Q: What does DFT (r2SCAN) give for Sc6AuZn5 (Cmmm)?
A: The zz component of the Au electric-field-gradient tensor in its principal axis system is 3.26 ×10²¹ V/m², the electric field gradient asymmetry η at the gold nucleus is 0.01, the magnitude of C_Q(Au) is 43.1 MHz and the frequency of the uppermost Au NQR line is 21.5 MHz.

Task: estimate the DFT (r2SCAN) result for CuP2O6 (copper(II) metaphosphate) (C2/c) (at T = 300 K).
Answer: median τ_ph (heat carriers, highest-κ direction) 2.1 ps

Task: estimate the r2SCAN with spin–orbit coupling result for EuThF6 (Cmme).
Answer: μ_orb of Eu (spins ∥ b) -0.005 μB and europium orbital moment m_orb for S ∥ c -0.003 μB

Task: estimate the r2SCAN with HSE06 band edges result for a Nb atom occupying a Hf lattice site in Y2Hf2O5Se2 (I4/mmm) (remark: further charges may be stable).
Answer: spectral width of the emission at T = 300 K (h⁺ capture, initial q = 0) 0.65 eV

Task: estimate the DFT (r2SCAN) result for CaLaO(BO3) (Pnma) (at T = 300 K).
Answer: median relaxation time of heat-carrying phonons along the lowest-κ direction 3.9 ps

Task: estimate the DFT (r2SCAN) result for Sc3Co2Ru (P4/mmm).
Answer: mean spins by Hirshfeld partitioning (Co) 1.06 μB

Task: estimate the r2SCAN shifted to the HSE06 gap result for Mg2MnTcN4 (P2).
Answer: refractive index along the a axis at 589 nm 3.34, refractive index at 589 nm for light polarized along b 3.68 and refractive index along c* at a wavelength of 589 nm 3.20

Task: estimate the r2SCAN with HSE06 band edges result for interstitial O in Cd3(AsO4)2 (cadmium orthoarsenate) (P21/c).
Answer: zero-phonon line (ZPL) for electron capture at q = +1 2.37 eV

Q: What does DFT (r2SCAN) give for SrAuZn2Ga (Imm2)?
A: The electric field gradient asymmetry η at the strontium nucleus is 0.06, the zz component of the Au electric-field-gradient tensor in its principal axis system is 9.38 ×10²¹ V/m² and the electric field gradient asymmetry η at the gold nucleus is 0.93.

Task: estimate the DFT (r2SCAN) result for GaAlO3 (R32) (remark: signs depend on the cell's orientation).
Answer: Pockels tensor component r11 0.14 pm/V

Task: estimate the r2SCAN with spin–orbit coupling result for CrPt2Au (P4/mmm).
Answer: chromium orbital moment m_orb for S ∥ c 0.063 μB

Q: What does r2SCAN+rVV10 give for LaSb5O12(10-14) with an YH2(110) overlayer (remark: this method failed a lab check: work of separation)?
A: The ideal work of separation (W_sep) is 3.81 J/m2.

Q: What does GW (G0W0@r2SCAN) give for CuAl3As2Se2 (P-4m2)?
A: The theoretical bandgap energy is 2.28 eV.

Task: estimate the DFT (r2SCAN) result for the Mössbauer signal from 193Ir nuclei in Rh5IrPt4 (P4/mmm).
Answer: nuclear quadrupole splitting of Ir -0.23 mm/s, zz component of the Ir electric-field-gradient tensor in its principal axis system -1.50 ×10²¹ V/m² and electric field gradient asymmetry η at the iridium nucleus 0.00

Task: estimate the hybrid DFT (HSE06) result for a Rh atom occupying a Hf site in a-HfO2 (remark: this method missed its lab check; a learned potential made the glass).
Answer: trap level σ over sites (vertical transition 0 → +1, energies from E_v) 0.15 eV, trap level σ over sites (vertical transition 0 → -1, energies from E_v) 0.22 eV, trap level σ over sites (vertical transition -1 → 0, energies from E_v) 0.25 eV, trap level σ over sites (vertical transition -1 → -2, energies from E_v) 0.67 eV and trap level σ over sites (vertical transition -2 → -1, energies from E_v) 0.22 eV

Task: estimate the r2SCAN with HSE06 band edges result for a Nb atom occupying a Ti lattice site in LiTiF5 (C2/c) (under the most favorable growth conditions for the defect) (remark: further charges may be stable).
Answer: formation energy at the VBM for charge state +1 -4.27 eV and formation energy at the VBM for charge state 0 1.19 eV

Task: estimate the DFT (r2SCAN) result for the Mössbauer signal from 193Ir nuclei in Y5IrIn4 (P4/mmm).
Answer: nuclear quadrupole splitting of Ir 1.08 mm/s, zz component of the Ir electric-field-gradient tensor in its principal axis system 6.98 ×10²¹ V/m² and electric field gradient asymmetry η at the iridium nucleus 0.00

Q: What does hybrid DFT (HSE06) give for Fe in an interstitial position in cubic scandium(III) oxide (remark: further charges may be stable)?
A: The spectral width of the emission at T = 300 K (h⁺ capture, initial q = +1) is 0.64 eV.

Task: estimate the DFT (r2SCAN) result for Cr2RuIr5 (Amm2).
Answer: zz component of the Ru electric-field-gradient tensor in its principal axis system -1.90 ×10²¹ V/m²

Q: What does r2SCAN+U give for Yb2CoOsO6 (P-1)?
A: The zz component of the Os electric-field-gradient tensor in its principal axis system is 4.78 ×10²¹ V/m² and the electric field gradient asymmetry η at the osmium nucleus is 0.79.

Q: What does r2SCAN+rVV10 give for Bi(0001) on MoN-ended MoN(11−20) (δ-MoN structure)?
A: The W_ad (capped at 2γ_metal) is 0.47 J/m2 and the contact angle is 0 °.

Q: What does DFT (r2SCAN) give for ScTaMn4 (R3m)?
A: The ratio of bulk modulus to shear modulus is 0.90.

Task: estimate the DFT (r2SCAN) result for a neutral vacancy on the Sb sublattice in Zr5NiSb3 (P63/mcm) (Sb-rich conditions) (remark: ends as Ni on Sb's site beside a vacancy of Ni).
Answer: change in net magnetic moment 0.0 μB

Task: estimate the DFT (r2SCAN) result for ScVAu4 (P4/mmm).
Answer: electric field gradient asymmetry η at the vanadium nucleus 0.32